DFT results

r²SCAN run on triclinic Ba2As2TeO9 in P-1 finished: energy separation between the two highest valence bands = 0.05 eV
r²SCAN run on LiSr2Nb3O10 in C2 finished: energy separation between the two highest valence bands = 0.00 eV
r2SCAN+rVV10 run on monoclinic C6H8Cl3NO in P21/c finished: energy separation between the two highest valence bands = 0.00 eV
r2SCAN+rVV10 run on orthorhombic vanadium trifluoride oxide in Pca21 finished: energy separation between the two highest valence bands = 0.00 eV
r²SCAN run on rhombohedral lanthanum zinc titanate in R-3 finished: energy separation between the two highest valence bands = 0.03 eV
r2SCAN+rVV10 run on monoclinic C12H22Br2 in C2/c finished: energy separation between the two highest valence bands = 0.25 eV
r²SCAN run on orthorhombic InB3O6 in Ibam finished: energy separation between the two highest valence bands = 0.20 eV
r2SCAN+rVV10 run on SiH3I in P21/c finished: energy separation between the two highest valence bands = 0.00 eV
r2SCAN+rVV10 run on monoclinic C11H9ClO4 in P21 finished: energy separation between the two highest valence bands = 0.00 eV
r²SCAN run on monoclinic Bi2Te2O5(TeO3)2 finished: energy separation between the two highest valence bands = 0.00 eV
r2SCAN+rVV10 run on tetragonal ordered TlI0.5Br0.5 in P4/mmm finished: energy separation between the two highest valence bands = 0.15 eV
r²SCAN run on monoclinic Sr4Nb2O9 in C2/c finished: energy separation between the two highest valence bands = 0.00 eV
r²SCAN run on orthorhombic Li2CdSiO4 in Pmn21 finished: energy separation between the two highest valence bands = 0.00 eV
r²SCAN run on cubic Fr2PtH6 in Fm-3m finished: energy separation between the two highest valence bands = 0.00 eV
r2SCAN+rVV10 run on triclinic C15H9NO6 in P-1 finished: energy separation between the two highest valence bands = 0.00 eV
r2SCAN+rVV10 run on monoclinic Sr2SnSe3 in C2/c finished: energy separation between the two highest valence bands = 0.00 eV
r2SCAN+rVV10 run on C6H6N2O2 in P21/c finished: energy separation between the two highest valence bands = 0.00 eV
r²SCAN run on orthorhombic Rb2HfO3 in Cmcm finished: energy separation between the two highest valence bands = 0.04 eV
r2SCAN+rVV10 run on rhombohedral Pb2GeI6 in R-3m finished: energy separation between the two highest valence bands = 0.07 eV
r²SCAN run on RbInH4 in I41/a finished: energy separation between the two highest valence bands = 0.42 eV
r2SCAN+rVV10 run on monoclinic C2H6O in Pc finished: energy separation between the two highest valence bands = 0.04 eV
r²SCAN run on monoclinic RbHTeOF4 in C2/c finished: energy separation between the two highest valence bands = 0.00 eV
r2SCAN+rVV10 run on orthorhombic RbDyZnTe3 in Cmcm finished: energy separation between the two highest valence bands = 0.11 eV
r²SCAN run on TbWB4 in Pbam finished: energy separation between the two highest valence bands = 0.00 eV